Relaxed structures from a DFT study of acetylacetone (enol) adsorbed on bare TiC(100)

They can include metastable forms and reference structures, such as a clean host or a free molecule. Learned potentials proposed many of the starting structures, and made any amorphous part.

A slab (57 C, 8 H, 2 O and 52 Ti atoms), relaxed in r2SCAN+rVV10 with the first 52 atoms held:
119
Lattice="11.0156 0 0 0 11.0156 0 0 0 28" pbc="T T F"
C 0 0 5
Ti 2.118 0.424 5
C 4.237 0.847 5
Ti 6.355 1.271 5
C 8.473 1.695 5
Ti 10.592 2.118 5
C 1.695 2.542 5
Ti 3.813 2.966 5
C 5.931 3.389 5
Ti 8.05 3.813 5
C 10.168 4.237 5
Ti 1.271 4.66 5
C 3.389 5.084 5
Ti 5.508 5.508 5
C 7.626 5.931 5
Ti 9.745 6.355 5
C 0.847 6.779 5
Ti 2.966 7.203 5
C 5.084 7.626 5
Ti 7.203 8.05 5
C 9.321 8.473 5
Ti 0.424 8.897 5
C 2.542 9.321 5
Ti 4.66 9.745 5
C 6.779 10.168 5
Ti 8.897 10.592 5
Ti 0 0 7.16
C 2.118 0.424 7.16
Ti 4.237 0.847 7.16
C 6.355 1.271 7.16
Ti 8.473 1.695 7.16
C 10.592 2.118 7.16
Ti 1.695 2.542 7.16
C 3.813 2.966 7.16
Ti 5.931 3.389 7.16
C 8.05 3.813 7.16
Ti 10.168 4.237 7.16
C 1.271 4.66 7.16
Ti 3.389 5.084 7.16
C 5.508 5.508 7.16
Ti 7.626 5.931 7.16
C 9.745 6.355 7.16
Ti 0.847 6.779 7.16
C 2.966 7.203 7.16
Ti 5.084 7.626 7.16
C 7.203 8.05 7.16
Ti 9.321 8.473 7.16
C 0.424 8.897 7.16
Ti 2.542 9.321 7.16
C 4.66 9.745 7.16
Ti 6.779 10.168 7.16
C 8.897 10.592 7.16
Ti 0.418 8.896 9.178
Ti 2.126 0.424 9.297
C 4.24 0.851 9.317
Ti 6.365 1.276 9.297
C 8.477 1.699 9.345
Ti 10.588 2.132 9.296
C 1.7 2.555 9.317
Ti 3.819 2.97 9.281
C 5.932 3.386 9.317
Ti 8.05 3.811 9.29
C 10.168 4.234 9.328
Ti 1.274 4.655 9.282
C 3.39 5.086 9.316
Ti 5.503 5.501 9.283
C 7.627 5.924 9.322
Ti 9.748 6.366 9.312
Ti 2.955 7.207 9.307
C 5.079 7.621 9.315
Ti 7.19 8.038 9.28
C 9.331 8.472 9.341
C 2.526 9.318 9.35
Ti 4.666 9.745 9.281
C 6.773 10.162 9.339
Ti 8.904 10.577 9.332
C 0.839 6.798 9.358
C 0.01 11.003 9.372
Ti 0.115 0.148 11.435
Ti 4.247 0.88 11.377
Ti 1.728 2.58 11.383
Ti 5.917 3.39 11.393
Ti 10.162 4.237 11.395
Ti 3.409 5.08 11.385
Ti 7.596 5.888 11.387
Ti 0.873 6.653 11.433
Ti 5.079 7.589 11.378
Ti 2.659 9.334 11.417
Ti 6.695 10.148 11.399
C 2.139 0.461 11.499
C 6.353 1.266 11.519
Ti 8.438 1.769 11.466
C 10.644 2.129 11.524
C 3.824 2.975 11.504
C 8.055 3.813 11.515
C 1.275 4.695 11.504
C 5.501 5.499 11.499
C 9.751 6.35 11.547
C 2.951 7.209 11.527
C 7.164 8.007 11.497
Ti 9.149 8.363 11.477
C 4.644 9.74 11.501
C 8.91 10.633 11.469
O 0.483 9.098 12.32
C 8.943 10.035 12.679
H 9.898 1.589 13.551
C 0.618 9.649 13.573
H 2.784 9.803 13.693
O 9.045 1.175 13.779
C 9.276 10.732 13.937
H 2.095 8.258 14.227
C 1.934 9.339 14.22
C 10.732 10.439 14.219
H 7.361 10.603 14.889
C 8.392 10.311 15.101
H 8.435 9.229 15.228
H 1.977 9.715 15.24
H 0.07 10.845 15.162
H 8.711 10.806 16.019

A slab (57 C, 8 H, 2 O and 52 Ti atoms), relaxed in r2SCAN+rVV10 with the first 52 atoms held:
119
Lattice="11.0156 0 0 0 11.0156 0 0 0 28" pbc="T T F"
C 0 0 5
Ti 2.118 0.424 5
C 4.237 0.847 5
Ti 6.355 1.271 5
C 8.473 1.695 5
Ti 10.592 2.118 5
C 1.695 2.542 5
Ti 3.813 2.966 5
C 5.931 3.389 5
Ti 8.05 3.813 5
C 10.168 4.237 5
Ti 1.271 4.66 5
C 3.389 5.084 5
Ti 5.508 5.508 5
C 7.626 5.931 5
Ti 9.745 6.355 5
C 0.847 6.779 5
Ti 2.966 7.203 5
C 5.084 7.626 5
Ti 7.203 8.05 5
C 9.321 8.473 5
Ti 0.424 8.897 5
C 2.542 9.321 5
Ti 4.66 9.745 5
C 6.779 10.168 5
Ti 8.897 10.592 5
Ti 0 0 7.16
C 2.118 0.424 7.16
Ti 4.237 0.847 7.16
C 6.355 1.271 7.16
Ti 8.473 1.695 7.16
C 10.592 2.118 7.16
Ti 1.695 2.542 7.16
C 3.813 2.966 7.16
Ti 5.931 3.389 7.16
C 8.05 3.813 7.16
Ti 10.168 4.237 7.16
C 1.271 4.66 7.16
Ti 3.389 5.084 7.16
C 5.508 5.508 7.16
Ti 7.626 5.931 7.16
C 9.745 6.355 7.16
Ti 0.847 6.779 7.16
C 2.966 7.203 7.16
Ti 5.084 7.626 7.16
C 7.203 8.05 7.16
Ti 9.321 8.473 7.16
C 0.424 8.897 7.16
Ti 2.542 9.321 7.16
C 4.66 9.745 7.16
Ti 6.779 10.168 7.16
C 8.897 10.592 7.16
C 0 -0.001 9.328
Ti 2.114 0.423 9.295
C 4.236 0.847 9.32
Ti 6.355 1.271 9.292
C 8.473 1.696 9.32
Ti 10.593 2.114 9.297
C 1.695 2.542 9.321
Ti 3.813 2.966 9.293
C 5.931 3.389 9.32
Ti 8.05 3.812 9.292
C 10.168 4.237 9.318
Ti 1.271 4.66 9.29
C 3.39 5.084 9.32
Ti 5.507 5.508 9.292
C 7.627 5.932 9.322
Ti 9.742 6.363 9.3
C 0.847 6.778 9.319
Ti 2.968 7.202 9.289
C 5.083 7.626 9.319
Ti 7.211 8.052 9.303
C 9.321 8.473 9.331
Ti 0.412 8.901 9.309
C 2.543 9.322 9.318
Ti 4.661 9.744 9.292
C 6.779 10.167 9.322
Ti 8.904 10.584 9.31
Ti 0.006 0.011 11.44
Ti 4.237 0.847 11.392
Ti 8.47 1.696 11.392
Ti 1.696 2.547 11.394
Ti 5.931 3.389 11.396
Ti 10.168 4.236 11.389
Ti 3.39 5.085 11.396
Ti 7.621 5.926 11.393
Ti 0.855 6.777 11.384
Ti 5.086 7.626 11.395
Ti 2.543 9.315 11.386
Ti 6.775 10.172 11.394
C 2.123 0.426 11.515
C 6.352 1.273 11.504
C 10.592 2.128 11.501
C 3.813 2.966 11.506
C 8.048 3.814 11.505
C 1.272 4.661 11.506
C 5.507 5.507 11.505
C 9.746 6.345 11.509
C 2.967 7.2 11.503
C 7.189 8.046 11.502
Ti 9.313 8.467 11.492
C 0.442 8.889 11.491
C 4.659 9.745 11.505
C 8.883 10.605 11.495
H 9.973 10.084 13.694
O 9.423 8.64 13.777
O 10.717 10.764 13.877
H 10.192 6.077 14.121
H 2.267 0.227 14.162
C 10.236 8.118 14.597
C 0.557 10.149 14.682
C 10.02 6.703 15.006
C 0.33 8.855 15.086
C 1.723 10.966 15.074
H 8.973 6.559 15.281
H 1.384 0.884 15.53
H 10.677 6.392 15.815
H 1.025 8.389 15.769
H 2.38 10.432 15.755

A slab (57 C, 8 H, 2 O and 52 Ti atoms), relaxed in r2SCAN+rVV10 with the first 52 atoms held:
119
Lattice="11.0156 0 0 0 11.0156 0 0 0 28" pbc="T T F"
C 0 0 5
Ti 2.118 0.424 5
C 4.237 0.847 5
Ti 6.355 1.271 5
C 8.473 1.695 5
Ti 10.592 2.118 5
C 1.695 2.542 5
Ti 3.813 2.966 5
C 5.931 3.389 5
Ti 8.05 3.813 5
C 10.168 4.237 5
Ti 1.271 4.66 5
C 3.389 5.084 5
Ti 5.508 5.508 5
C 7.626 5.931 5
Ti 9.745 6.355 5
C 0.847 6.779 5
Ti 2.966 7.203 5
C 5.084 7.626 5
Ti 7.203 8.05 5
C 9.321 8.473 5
Ti 0.424 8.897 5
C 2.542 9.321 5
Ti 4.66 9.745 5
C 6.779 10.168 5
Ti 8.897 10.592 5
Ti 0 0 7.16
C 2.118 0.424 7.16
Ti 4.237 0.847 7.16
C 6.355 1.271 7.16
Ti 8.473 1.695 7.16
C 10.592 2.118 7.16
Ti 1.695 2.542 7.16
C 3.813 2.966 7.16
Ti 5.931 3.389 7.16
C 8.05 3.813 7.16
Ti 10.168 4.237 7.16
C 1.271 4.66 7.16
Ti 3.389 5.084 7.16
C 5.508 5.508 7.16
Ti 7.626 5.931 7.16
C 9.745 6.355 7.16
Ti 0.847 6.779 7.16
C 2.966 7.203 7.16
Ti 5.084 7.626 7.16
C 7.203 8.05 7.16
Ti 9.321 8.473 7.16
C 0.424 8.897 7.16
Ti 2.542 9.321 7.16
C 4.66 9.745 7.16
Ti 6.779 10.168 7.16
C 8.897 10.592 7.16
C -0.001 0.001 9.32
Ti 2.119 0.424 9.291
C 4.237 0.848 9.32
Ti 6.355 1.271 9.293
C 8.473 1.695 9.319
Ti 10.592 2.117 9.291
C 1.695 2.542 9.318
Ti 3.813 2.965 9.292
C 5.931 3.389 9.32
Ti 8.049 3.811 9.289
C 10.169 4.237 9.319
Ti 1.27 4.669 9.3
C 3.389 5.084 9.322
Ti 5.508 5.508 9.291
C 7.625 5.931 9.318
Ti 9.754 6.363 9.309
C 0.848 6.778 9.331
Ti 2.957 7.201 9.302
C 5.086 7.627 9.319
Ti 7.206 8.051 9.295
C 9.321 8.473 9.328
Ti 0.421 8.887 9.31
C 2.542 9.32 9.322
Ti 4.66 9.744 9.292
C 6.779 10.167 9.321
Ti 8.898 10.588 9.297
Ti 0.003 0.002 11.392
Ti 4.236 0.848 11.396
Ti 8.473 1.693 11.395
Ti 1.694 2.543 11.39
Ti 5.932 3.388 11.396
Ti 10.161 4.233 11.384
Ti 3.396 5.081 11.393
Ti 7.627 5.926 11.386
Ti 5.082 7.625 11.391
Ti 9.312 8.481 11.44
Ti 2.545 9.325 11.394
Ti 6.776 10.172 11.394
C 2.12 0.426 11.504
C 6.355 1.271 11.505
C 10.592 2.119 11.505
C 3.814 2.966 11.506
C 8.048 3.811 11.503
C 1.274 4.65 11.51
C 5.509 5.506 11.506
C 9.732 6.34 11.491
Ti 0.858 6.776 11.492
C 2.98 7.204 11.5
C 7.198 8.05 11.515
C 0.431 8.915 11.495
C 4.662 9.747 11.505
C 8.894 10.6 11.502
H 10.648 8.005 13.695
O 0.71 6.897 13.774
O 9.696 8.334 13.882
H 1.111 4.282 14.122
H 7.151 7.747 14.163
C 0.174 6.096 14.599
C 9.155 7.428 14.684
C 0.946 4.894 15.018
C 9.878 6.329 15.086
C 7.76 7.712 15.075
H 1.934 5.203 15.363
H 7.697 8.703 15.53
H 0.44 4.311 15.783
H 9.426 5.624 15.769
H 7.371 6.959 15.756

A slab (57 C, 8 H, 2 O and 52 Ti atoms), relaxed in r2SCAN+rVV10 with the first 52 atoms held:
119
Lattice="11.0156 0 0 0 11.0156 0 0 0 28" pbc="T T F"
C 0 0 5
Ti 2.118 0.424 5
C 4.237 0.847 5
Ti 6.355 1.271 5
C 8.473 1.695 5
Ti 10.592 2.118 5
C 1.695 2.542 5
Ti 3.813 2.966 5
C 5.931 3.389 5
Ti 8.05 3.813 5
C 10.168 4.237 5
Ti 1.271 4.66 5
C 3.389 5.084 5
Ti 5.508 5.508 5
C 7.626 5.931 5
Ti 9.745 6.355 5
C 0.847 6.779 5
Ti 2.966 7.203 5
C 5.084 7.626 5
Ti 7.203 8.05 5
C 9.321 8.473 5
Ti 0.424 8.897 5
C 2.542 9.321 5
Ti 4.66 9.745 5
C 6.779 10.168 5
Ti 8.897 10.592 5
Ti 0 0 7.16
C 2.118 0.424 7.16
Ti 4.237 0.847 7.16
C 6.355 1.271 7.16
Ti 8.473 1.695 7.16
C 10.592 2.118 7.16
Ti 1.695 2.542 7.16
C 3.813 2.966 7.16
Ti 5.931 3.389 7.16
C 8.05 3.813 7.16
Ti 10.168 4.237 7.16
C 1.271 4.66 7.16
Ti 3.389 5.084 7.16
C 5.508 5.508 7.16
Ti 7.626 5.931 7.16
C 9.745 6.355 7.16
Ti 0.847 6.779 7.16
C 2.966 7.203 7.16
Ti 5.084 7.626 7.16
C 7.203 8.05 7.16
Ti 9.321 8.473 7.16
C 0.424 8.897 7.16
Ti 2.542 9.321 7.16
C 4.66 9.745 7.16
Ti 6.779 10.168 7.16
C 8.897 10.592 7.16
C 0.002 0 9.318
Ti 2.118 0.423 9.291
C 4.238 0.847 9.322
Ti 6.357 1.262 9.3
C 8.473 1.695 9.319
Ti 10.593 2.12 9.289
C 1.695 2.542 9.32
Ti 3.813 2.966 9.292
C 5.931 3.389 9.318
Ti 8.05 3.814 9.29
C 10.169 4.236 9.319
Ti 1.271 4.66 9.292
C 3.389 5.084 9.32
Ti 5.508 5.508 9.291
C 7.627 5.93 9.319
Ti 9.744 6.359 9.297
C 0.848 6.779 9.321
Ti 2.966 7.203 9.292
C 5.084 7.627 9.322
Ti 7.205 8.06 9.31
C 9.321 8.474 9.327
Ti 0.42 8.896 9.295
C 2.541 9.32 9.319
Ti 4.669 9.746 9.302
C 6.779 10.169 9.332
Ti 8.889 10.583 9.309
Ti -0.001 0.005 11.386
Ti 4.231 0.85 11.394
Ti 8.481 1.699 11.383
Ti 1.694 2.543 11.396
Ti 5.932 3.388 11.39
Ti 10.169 4.238 11.394
Ti 3.39 5.083 11.396
Ti 7.623 5.929 11.392
Ti 0.851 6.774 11.393
Ti 5.082 7.622 11.394
Ti 9.33 8.464 11.44
Ti 2.544 9.321 11.391
C 2.118 0.425 11.506
C 6.352 1.281 11.509
C 10.594 2.12 11.503
C 3.812 2.965 11.506
C 8.05 3.812 11.505
C 1.272 4.66 11.505
C 5.506 5.505 11.503
C 9.748 6.346 11.5
C 2.965 7.2 11.505
C 7.195 8.032 11.495
C 0.428 8.896 11.515
C 4.647 9.743 11.503
Ti 6.77 10.172 11.493
C 8.911 10.607 11.491
H 8.003 8.928 13.692
O 6.956 10.059 13.782
O 8.947 8.572 13.87
H 6.698 1.697 14.114
H 0.495 9.082 14.161
C 7.522 10.846 14.599
C 9.516 9.453 14.681
C 6.801 1.067 15.007
C 10.9 9.121 15.072
C 8.826 10.571 15.088
H 5.787 0.812 15.317
H 10.931 8.122 15.512
H 9.3 0.244 15.772
H 7.315 1.616 15.793
H 0.295 9.851 15.765

A slab (52 C and 52 Ti atoms), relaxed in r2SCAN+rVV10 with the first 52 atoms held:
104
Lattice="11.0156 0 0 0 11.0156 0 0 0 24" pbc="T T F"
C 0 0 5
Ti 2.118 0.424 5
C 4.237 0.847 5
Ti 6.355 1.271 5
C 8.473 1.695 5
Ti 10.592 2.118 5
C 1.695 2.542 5
Ti 3.813 2.966 5
C 5.931 3.389 5
Ti 8.05 3.813 5
C 10.168 4.237 5
Ti 1.271 4.66 5
C 3.389 5.084 5
Ti 5.508 5.508 5
C 7.626 5.931 5
Ti 9.745 6.355 5
C 0.847 6.779 5
Ti 2.966 7.203 5
C 5.084 7.626 5
Ti 7.203 8.05 5
C 9.321 8.473 5
Ti 0.424 8.897 5
C 2.542 9.321 5
Ti 4.66 9.745 5
C 6.779 10.168 5
Ti 8.897 10.592 5
Ti 0 0 7.16
C 2.118 0.424 7.16
Ti 4.237 0.847 7.16
C 6.355 1.271 7.16
Ti 8.473 1.695 7.16
C 10.592 2.118 7.16
Ti 1.695 2.542 7.16
C 3.813 2.966 7.16
Ti 5.931 3.389 7.16
C 8.05 3.813 7.16
Ti 10.168 4.237 7.16
C 1.271 4.66 7.16
Ti 3.389 5.084 7.16
C 5.508 5.508 7.16
Ti 7.626 5.931 7.16
C 9.745 6.355 7.16
Ti 0.847 6.779 7.16
C 2.966 7.203 7.16
Ti 5.084 7.626 7.16
C 7.203 8.05 7.16
Ti 9.321 8.473 7.16
C 0.424 8.897 7.16
Ti 2.542 9.321 7.16
C 4.66 9.745 7.16
Ti 6.779 10.168 7.16
C 8.897 10.592 7.16
Ti 0.423 8.898 9.223
Ti 2.122 0.421 9.302
C 4.238 0.852 9.317
Ti 6.358 1.273 9.293
C 8.474 1.695 9.337
Ti 10.592 2.133 9.286
C 1.7 2.546 9.317
Ti 3.819 2.966 9.284
C 5.93 3.387 9.312
Ti 8.047 3.818 9.28
C 10.167 4.238 9.316
Ti 1.276 4.653 9.276
C 3.391 5.087 9.315
Ti 5.498 5.503 9.283
C 7.623 5.926 9.318
Ti 9.749 6.357 9.303
C 0.844 6.784 9.339
Ti 2.954 7.208 9.306
C 5.081 7.621 9.317
Ti 7.187 8.039 9.284
C 2.538 9.323 9.341
Ti 4.665 9.746 9.275
C 6.778 10.169 9.338
Ti 8.914 10.582 9.304
C 9.329 8.482 9.358
C 11.014 11.004 9.362
Ti 4.251 0.887 11.392
Ti 8.446 1.782 11.398
Ti 1.736 2.589 11.383
Ti 5.921 3.389 11.386
Ti 10.157 4.232 11.388
Ti 3.416 5.073 11.386
Ti 7.588 5.879 11.383
Ti 0.878 6.626 11.41
Ti 5.085 7.59 11.388
Ti 2.697 9.354 11.409
Ti 6.692 10.162 11.389
Ti 0.099 0.216 11.468
C 6.36 1.27 11.512
C 10.61 2.15 11.499
C 3.817 2.974 11.495
C 8.044 3.805 11.494
C 1.276 4.678 11.489
C 5.495 5.504 11.496
C 9.754 6.346 11.546
C 2.924 7.234 11.542
C 7.172 8.021 11.5
Ti 9.15 8.313 11.465
C 4.652 9.744 11.484
C 2.14 0.423 11.552
C 8.878 10.584 11.646
C 9.736 10.05 12.496

A slab (57 C, 8 H, 2 O and 52 Ti atoms), relaxed in rev-vdW-DF2 with the first 52 atoms held:
119
Lattice="11.0101 0 0 0 11.0101 0 0 0 27.986" pbc="T T F"
C 0 0 4.998
Ti 2.117 0.424 4.998
C 4.235 0.847 4.998
Ti 6.352 1.27 4.998
C 8.469 1.694 4.998
Ti 10.587 2.117 4.998
C 1.694 2.541 4.998
Ti 3.811 2.965 4.998
C 5.928 3.387 4.998
Ti 8.046 3.811 4.998
C 10.163 4.235 4.998
Ti 1.27 4.658 4.998
C 3.387 5.082 4.998
Ti 5.505 5.505 4.998
C 7.622 5.928 4.998
Ti 9.74 6.352 4.998
C 0.847 6.776 4.998
Ti 2.965 7.199 4.998
C 5.082 7.622 4.998
Ti 7.199 8.046 4.998
C 9.316 8.469 4.998
Ti 0.424 8.893 4.998
C 2.541 9.316 4.998
Ti 4.658 9.74 4.998
C 6.776 10.163 4.998
Ti 8.893 10.587 4.998
Ti 0 0 7.156
C 2.117 0.424 7.156
Ti 4.235 0.847 7.156
C 6.352 1.27 7.156
Ti 8.469 1.694 7.156
C 10.587 2.117 7.156
Ti 1.694 2.541 7.156
C 3.811 2.965 7.156
Ti 5.928 3.387 7.156
C 8.046 3.811 7.156
Ti 10.163 4.235 7.156
C 1.27 4.658 7.156
Ti 3.387 5.082 7.156
C 5.505 5.505 7.156
Ti 7.622 5.928 7.156
C 9.74 6.352 7.156
Ti 0.847 6.776 7.156
C 2.965 7.199 7.156
Ti 5.082 7.622 7.156
C 7.199 8.046 7.156
Ti 9.316 8.469 7.156
C 0.424 8.893 7.156
Ti 2.541 9.316 7.156
C 4.658 9.74 7.156
Ti 6.776 10.163 7.156
C 8.893 10.587 7.156
Ti 0.419 8.892 9.18
Ti 2.125 0.424 9.291
C 4.238 0.85 9.31
Ti 6.36 1.276 9.292
C 8.473 1.698 9.336
Ti 10.584 2.129 9.291
C 1.699 2.552 9.31
Ti 3.816 2.968 9.278
C 5.929 3.385 9.31
Ti 8.046 3.811 9.285
C 10.163 4.234 9.319
Ti 1.273 4.655 9.279
C 3.387 5.084 9.309
Ti 5.5 5.499 9.28
C 7.623 5.922 9.313
Ti 9.743 6.361 9.305
C 0.839 6.792 9.348
Ti 2.954 7.203 9.3
C 5.077 7.617 9.307
Ti 7.188 8.036 9.276
C 9.325 8.467 9.334
C 2.526 9.313 9.338
Ti 4.662 9.739 9.279
C 6.771 10.158 9.33
Ti 8.899 10.574 9.324
C 0.01 11 9.357
Ti 0.109 0.132 11.422
Ti 4.245 0.875 11.371
Ti 1.723 2.576 11.377
Ti 5.915 3.39 11.386
Ti 10.158 4.235 11.387
Ti 3.403 5.079 11.379
Ti 7.594 5.891 11.38
Ti 0.868 6.665 11.427
Ti 5.076 7.59 11.371
Ti 2.645 9.328 11.408
Ti 6.699 10.142 11.394
C 2.138 0.458 11.497
C 6.348 1.267 11.515
Ti 8.435 1.769 11.455
C 10.635 2.126 11.519
C 3.821 2.973 11.502
C 8.049 3.813 11.511
C 1.274 4.694 11.501
C 5.498 5.496 11.497
C 9.743 6.342 11.539
C 2.952 7.203 11.522
C 7.163 8.003 11.494
Ti 9.163 8.363 11.468
C 4.64 9.735 11.496
C 8.907 10.633 11.461
O 0.468 9.081 12.334
C 8.924 10.039 12.678
H 9.903 1.597 13.537
C 0.609 9.642 13.593
H 2.79 9.777 13.692
O 9.038 1.192 13.784
C 9.255 10.732 13.944
C 1.93 9.335 14.239
C 10.71 10.435 14.237
H 2.082 8.245 14.28
H 7.32 10.62 14.886
C 8.355 10.317 15.106
H 8.387 9.227 15.234
H 0.053 10.853 15.185
H 1.983 9.743 15.256
H 8.675 10.811 16.033

A slab (57 C, 8 H, 2 O and 52 Ti atoms), relaxed in vdW-DF2 with the first 52 atoms held:
119
Lattice="11.2415 0 0 0 11.2415 0 0 0 28.574" pbc="T T F"
C 0 0 5.103
Ti 2.161 0.433 5.103
C 4.324 0.864 5.103
Ti 6.485 1.297 5.103
C 8.647 1.73 5.103
Ti 10.809 2.161 5.103
C 1.73 2.594 5.103
Ti 3.891 3.027 5.103
C 6.053 3.459 5.103
Ti 8.215 3.891 5.103
C 10.376 4.324 5.103
Ti 1.297 4.755 5.103
C 3.459 5.188 5.103
Ti 5.621 5.621 5.103
C 7.782 6.053 5.103
Ti 9.945 6.485 5.103
C 0.864 6.918 5.103
Ti 3.027 7.351 5.103
C 5.188 7.782 5.103
Ti 7.351 8.215 5.103
C 9.512 8.647 5.103
Ti 0.433 9.079 5.103
C 2.594 9.512 5.103
Ti 4.755 9.945 5.103
C 6.918 10.376 5.103
Ti 9.079 10.809 5.103
Ti 0 0 7.307
C 2.161 0.433 7.307
Ti 4.324 0.864 7.307
C 6.485 1.297 7.307
Ti 8.647 1.73 7.307
C 10.809 2.161 7.307
Ti 1.73 2.594 7.307
C 3.891 3.027 7.307
Ti 6.053 3.459 7.307
C 8.215 3.891 7.307
Ti 10.376 4.324 7.307
C 1.297 4.755 7.307
Ti 3.459 5.188 7.307
C 5.621 5.621 7.307
Ti 7.782 6.053 7.307
C 9.945 6.485 7.307
Ti 0.864 6.918 7.307
C 3.027 7.351 7.307
Ti 5.188 7.782 7.307
C 7.351 8.215 7.307
Ti 9.512 8.647 7.307
C 0.433 9.079 7.307
Ti 2.594 9.512 7.307
C 4.755 9.945 7.307
Ti 6.918 10.376 7.307
C 9.079 10.809 7.307
Ti 0.425 9.076 9.358
Ti 2.177 0.436 9.481
C 4.327 0.871 9.503
Ti 6.504 1.303 9.486
C 8.652 1.73 9.543
Ti 10.8 2.177 9.482
C 1.739 2.615 9.495
Ti 3.902 3.035 9.457
C 6.056 3.454 9.506
Ti 8.217 3.886 9.473
C 10.375 4.32 9.517
Ti 1.302 4.75 9.459
C 3.461 5.193 9.504
Ti 5.614 5.615 9.464
C 7.78 6.042 9.512
Ti 9.949 6.501 9.502
C 0.856 6.935 9.547
Ti 3.008 7.362 9.498
C 5.18 7.777 9.507
Ti 7.331 8.201 9.46
C 9.518 8.642 9.533
Ti 4.755 9.945 9.463
C 6.908 10.371 9.537
Ti 9.092 10.787 9.536
C 2.575 9.51 9.555
C 0.011 11.225 9.573
Ti 4.331 0.914 11.595
Ti 1.772 2.644 11.592
Ti 6.035 3.456 11.614
Ti 10.367 4.317 11.616
Ti 3.491 5.178 11.605
Ti 7.737 5.991 11.61
Ti 5.173 7.738 11.604
Ti 6.798 10.359 11.624
Ti 0.152 0.181 11.657
C 2.209 0.517 11.699
C 6.492 1.293 11.749
Ti 8.612 1.812 11.726
C 10.878 2.183 11.734
C 3.912 3.047 11.727
C 1.308 4.788 11.724
C 5.613 5.614 11.726
Ti 0.899 6.75 11.663
C 7.297 8.166 11.731
Ti 9.285 8.502 11.715
Ti 2.713 9.539 11.675
C 4.732 9.945 11.735
C 9.108 10.821 11.741
C 8.226 3.887 11.75
C 9.961 6.491 11.785
C 2.995 7.372 11.766
O 0.681 9.586 12.813
C 9.208 10.227 12.945
O 9.172 1.193 14.041
H 10.026 1.652 14.132
C 0.656 10.014 14.127
C 9.44 10.888 14.252
H 2.786 10.24 14.399
C 10.854 10.648 14.739
H 2.148 8.656 14.856
C 1.94 9.731 14.877
H 7.395 10.765 14.964
C 8.394 10.487 15.308
H 8.426 9.409 15.467
H 11.023 10.945 15.769
H 1.888 10.06 15.913
H 8.592 11.002 16.249
